First-principles data

Formula	Space group	Method	Result
LuSc5Hf2N8	Immm	r2SCAN meta-GGA	density 7.728 g/cm³; mean distance to the nearest neighbour 2.244 Å; lattice constant a 6.412 Å; lattice constant b 6.424 Å; lattice constant c 9.064 Å; mean distance from Sc to its 6 nearest neighbours 2.274 Å
ordered Hf0.5Ti0.5NiSi0.5Ge0.5	Cm	HSE06 hybrid DFT	density 8.102 g/cm³; mean distance to the nearest neighbour 2.402 Å; lattice constant a 13.32 Å; lattice constant b 4.005 Å; lattice constant c 6.937 Å; β of the conventional cell 99.99 °
LaAgSe2O8	P-3m1	r2SCAN meta-GGA	density 4.458 g/cm³; mean distance to the nearest neighbour 1.793 Å; lattice constant a 5.489 Å; lattice constant c 7.605 Å; mean distance from Se to its 4 nearest neighbours 1.656 Å
ordered Mo0.75W0.25Te2	Pm	r²SCAN+D3(BJ)	density 7.987 g/cm³; mean distance to the nearest neighbour 2.735 Å; lattice constant a 6.305 Å; lattice constant b 3.498 Å; lattice constant c 14.07 Å; β of the conventional cell 90.02 °
Pb3GeTe12	I4/mmm	r2SCAN meta-GGA	density 7.065 g/cm³; mean distance to the nearest neighbour 3.157 Å; lattice constant a 9.053 Å; lattice constant c 12.76 Å; mean distance from Pb to its 6 nearest neighbours 3.231 Å; mean distance from Ge to its 6 nearest neighbours 3.099 Å
La3ScAl4O12	Im-3m	r2SCAN meta-GGA	density 6.031 g/cm³; mean distance to the nearest neighbour 2.025 Å; lattice constant a 7.485 Å; mean distance from La to its 12 nearest neighbours 2.658 Å; mean distance from Sc to its 12 nearest neighbours 2.611 Å
Ba3Zn11	Immm	DFT (PBEsol)	density 6.448 g/cm³; mean distance to the nearest neighbour 2.759 Å; lattice constant a 4.543 Å; lattice constant b 9.378 Å; lattice constant c 13.67 Å; mean distance from Ba to its 17 nearest neighbours 3.420 Å
ordered ScPt2Si0.5Ge0.5	Amm2	r2SCAN meta-GGA	density 12.41 g/cm³; mean distance to the nearest neighbour 2.548 Å; lattice constant a 7.052 Å; lattice constant b 3.689 Å; lattice constant c 9.987 Å; mean distance from Si to its 9 nearest neighbours 2.603 Å
NaAlSnPbO6	R3	DFT (PBEsol)	density 6.616 g/cm³; mean distance to the nearest neighbour 1.993 Å; lattice constant a 5.309 Å; lattice constant c 14.55 Å; mean distance from Pb to its 6 nearest neighbours 2.216 Å; mean distance from Sn to its 6 nearest neighbours 2.088 Å
ordered Ba0.125Ca0.375Sr0.5Cd	R3m	r2SCAN meta-GGA	density 4.280 g/cm³; mean distance to the nearest neighbour 3.128 Å; lattice constant a 9.807 Å; lattice constant c 21.07 Å; mean distance from Ba to its 7 nearest neighbours 3.669 Å; mean distance from Ca to its 7 nearest neighbours 3.406 Å
NbCr6SnGe5	P-6m2	r2SCAN meta-GGA	density 7.915 g/cm³; mean distance to the nearest neighbour 2.523 Å; lattice constant a 5.027 Å; lattice constant c 8.501 Å; mean distance from Ge to its 6 nearest neighbours 2.553 Å; mean distance from Sn to its 6 nearest neighbours 2.638 Å
K2PdZnCdCl8	Cm	DFT (PBEsol)	density 3.282 g/cm³; mean distance to the nearest neighbour 2.422 Å; lattice constant a 11.16 Å; lattice constant b 6.579 Å; lattice constant c 9.359 Å; β of the conventional cell 107.9 °
Hf3Cr2FeAu3Si6	F222	r2SCAN meta-GGA	density 10.13 g/cm³; mean distance to the nearest neighbour 2.466 Å; lattice constant a 5.500 Å; lattice constant b 10.48 Å; lattice constant c 16.55 Å; mean distance from Fe to its 8 nearest neighbours 2.569 Å
ordered Cs0.375Na0.625Te	Cm	DFT (PBEsol)	density 4.285 g/cm³; mean distance to the nearest neighbour 3.209 Å; lattice constant a 13.30 Å; lattice constant b 9.529 Å; lattice constant c 9.397 Å; β of the conventional cell 92.99 °
K8CoCuP4	P2/m	DFT (PBEsol)	density 2.051 g/cm³; mean distance to the nearest neighbour 2.805 Å; lattice constant a 9.198 Å; lattice constant b 5.508 Å; lattice constant c 9.521 Å; β of the conventional cell 110.2 °
Cs3RbPd2Se4	Cm	HSE06 hybrid DFT	density 5.237 g/cm³; mean distance to the nearest neighbour 2.946 Å; lattice constant a 11.29 Å; lattice constant b 7.867 Å; lattice constant c 7.688 Å; β of the conventional cell 109.9 °